{"formula": "Na2Li2ZnTeO6 (001) surface", "sg": "Fddd", "xc": "r²SCAN", "ionization potential [eV]": 4.41}